DFT results

[MS-PBEl] CHf3N2Zr [R3m], P substitutional on N (next to 6 Hf), 1 in every 8 substituted (remark: doubtful: it includes the strain energy of another functional's geometry): substitutional energy = 2.24 eV
[DFT-PBEsol] fergusonite NbO4Y, Pb substitutional on Nb, 1 in every 4 substituted: substitutional energy = 8.84 eV
[DFT-PBEsol] CuSbS2 [P-1], Co substituting for Cu (2-fold site), 1 in 8: substitutional energy = -0.07 eV
[TM] TiRu3RhAl3 [P4mm], Hf substituting for Ti, 1 in 4 (remark: doubtful: it includes the strain energy of another functional's geometry): substitutional energy = 0.22 eV
[DFT-r2SCAN] MoN3NbZr [P-3m1], In substitutional on Mo, 1 in every 8 substituted: substitutional energy = 2.24 eV
[rVV10] Cl4W [C2/m], Te substitutional on Cl (site 1 of 3), 1 in every 24 substituted: substitutional energy = 1.24 eV
[DFT-PBEsol] 1T-S2Ti, Pd substitutional on Ti, 1 in every 9 substituted (remark: doubtful: it includes the strain energy of another functional's geometry): substitutional energy = 3.75 eV
[WC] La6NOSn2 [Fm-3m], As substitutional on N, 1 in every 4 substituted (remark: doubtful: it includes the strain energy of another functional's geometry): substitutional energy = 3.27 eV
[DFT-r2SCAN] Ag2In2S3Te [C2], As substitutional on S (site 2 of 2), 1 in every 12 substituted: substitutional energy = 1.56 eV
[PET-OMat-S (machine-learned potential)] AlGa5PSb5 [P1], Sn substitutional on Sb (site 5 of 5), 1 in every 10 substituted: substitutional energy = 0.77 eV
[r2SCAN+D4] ClN5S5 [C2/c], I substitutional on Cl, 1 in every 4 substituted (remark: doubtful: it includes the strain energy of another functional's geometry): substitutional energy = 0.64 eV
[DFT-r2SCAN] ilmenite-type CuO3V [R-3], Ga substitutional on Cu, 1 in every 8 substituted: substitutional energy = -1.60 eV
[r2SCAN+D3(BJ)] Hf3S5Te [P3m1], Cl substituting for S (site 3 of 5), 1 in 20: substitutional energy = 0.19 eV
[AM05] L12 CoPt3, Hf substitutional on Co, 1 in every 8 substituted (remark: doubtful: it includes the strain energy of another functional's geometry): substitutional energy = -3.64 eV
[rVV10] MoS8WZr2 [Pmm2], Se substitutional on S (next to 2 Mo and 1 Zr), 1 in every 16 substituted: substitutional energy = 0.43 eV
[DFT-r2SCAN] Cd3SeTe2 [Cm], Sb substitutional on Te (site 3 of 4), 1 in every 12 substituted: substitutional energy = 1.83 eV